DFT results

formula	symmetry	case	functional	remark	result
lanthanum tin selenide La$_4$SnSe$_3$	I4/mmm	-2.25% uniaxial strain along [110]	DFT (PBEsol)	-	electronic DOS in a window of about ±0.2 eV centered on the Fermi energy 0.444 states/eV per atom; E$_{strain}$ 3.069 meV/atom; stress along the uniaxial loading direction (positive for tension) -1.494 GPa
Mg-Li-Cu compound Mg$_3$LiCu$_2$	P4/mmm	on the lattice of Mg3LiAg2	r2SCAN+D3(BJ)	-	electronic DOS in a window of about ±0.2 eV centered on the Fermi energy 0.338 states/eV per atom
tin sulfide SnS$_2$	P6$_3$/mmc	-	rev-vdW-DF2	-	electronic DOS in a window of about ±0.2 eV centered on the Fermi energy 0.243 states/eV per atom
BaCo2Si	P63/mmc	-2.4% biaxial strain in the (0001) plane	r2SCAN meta-GGA	-	electronic DOS in a window of about ±0.2 eV centered on the Fermi energy 0.399 states/eV per atom; spin polarisation near the Fermi level 16.00 %; largest on-site spin moment 1.658 μB
Ti-Pt-Ga compound Ti$_4$PtGa	I422	on the lattice of Zr4PtGa	r2SCAN meta-GGA	-	electronic DOS in a window of about ±0.2 eV centered on the Fermi energy 1.765 states/eV per atom
Co-Au-Al compound CoAuAl	F$\bar{4}$3m	-	DFT-LDA	not the ground state	electronic DOS in a window of about ±0.2 eV centered on the Fermi energy 1.939 states/eV per atom; avg. Fermi velocity v$_F$ 1.632 10⁵ m/s; spin polarisation near the Fermi level -75.44 %; largest on-site spin moment 1.386 μB
lead iridium oxide Pb$_2$IrO$_4$	I4/mmm	-	OFR2	-	electronic DOS in a window of about ±0.2 eV centered on the Fermi energy 0.527 states/eV per atom
WAsBi	I4/mmm	-	SCAN+rVV10	-	electronic DOS in a window of about ±0.2 eV centered on the Fermi energy 0.665 states/eV per atom
TaW$_2$BC	Pmc2$_1$	-	r2SCAN meta-GGA	-	electronic DOS in a window of about ±0.2 eV centered on the Fermi energy 0.466 states/eV per atom
MnSeTe	P3m1	-	PBEsol+SOC	-	electronic DOS in a window of about ±0.2 eV centered on the Fermi energy 0.475 states/eV per atom; largest on-site spin moment 3.213 μB; largest single-atom μ$_{orb}$ (magnitude) 0.055 μB
CrB-type MnB	-	+3% biaxial strain in the (001) plane	HSE06 hybrid DFT	-	electronic DOS in a window of about ±0.2 eV centered on the Fermi energy 0.269 states/eV per atom; spin polarisation near the Fermi level -16.89 %; largest on-site spin moment 2.813 μB
TiRh3	Pm-3m	-	LAK	-	electronic DOS in a window of about ±0.2 eV centered on the Fermi energy 0.881 states/eV per atom; avg. Fermi velocity v$_F$ 4.140 10⁵ m/s
Al$_3$Te$_2$Se$_2$	C2/m	on the lattice of Sc3Te2Se2	r2SCAN+rVV10	-	electronic DOS in a window of about ±0.2 eV centered on the Fermi energy 0.227 states/eV per atom
Mn-Fe-Pt-Ni compound Mn$_2$FePtNi$_2$	P4mm	-	MS1	-	electronic DOS in a window of about ±0.2 eV centered on the Fermi energy 0.469 states/eV per atom; spin polarisation near the Fermi level -32.63 %; largest on-site spin moment 3.770 μB
titanium telluride Ti$_3$Te	Pm$\bar{3}$n	-	MS-PBEl	-	electronic DOS in a window of about ±0.2 eV centered on the Fermi energy 1.462 states/eV per atom
IrPt2PdSi4	Pm	+2% biaxial strain in the (010) plane	DFT-LDA	-	electronic DOS in a window of about ±0.2 eV centered on the Fermi energy 0.219 states/eV per atom; E$_{strain}$ 7.605 meV/atom; avg. in-plane stress (+ = tension) 4.108 GPa